Calculated properties

a-SiO$_{2}$ slab with 4.1 surface OH per nm², reaction O-H* + Hf(NMe2)4 → O-Hf(NMe2)3* + HNMe2 (Hf(NMe2)4 = tetrakis(dimethylamido)hafnium) at a full inhibitor layer of 2,2,6,6-tetramethyl-3,5-heptanedione (enol) (bound by Hthd + OH* → C11H19O2* + H2O; 1.4 per nm²), supercell area of 1.45 nm² by optB88-vdW//r2SCAN+rVV10 (remark: not checked against measurements; from a constrained structure, not a true saddle; one patch of a glass that a learned potential made; the reference layer relaxed to a lower form; the slab has a lower form) → transition-state energy relative to the separated reactants 0.04 eV, activation energy from the adsorbed state 1.20 eV
bare (110) face of tungsten, reaction Hf(NEtMe)4 → Hf(NEtMe)3* + NEtMe* (Hf(NEtMe)4 = tetrakis(ethylmethylamido)hafnium) at a full inhibitor layer of butanal (bound by butanal → C4H7O* + ½ H2; 4.0 per nm²), less one molecule per cell,, supercell area of 1.48 nm² by rev-vdW-DF2//r2SCAN+rVV10 (remark: not checked against measurements; from a constrained structure, not a true saddle) → transition-state energy relative to the separated reactants 2.78 eV, activation energy from the adsorbed state 3.70 eV, inhibitor-induced shift in transition-state energy (inhibited minus uninhibited surface, each at its best site) 5.48 eV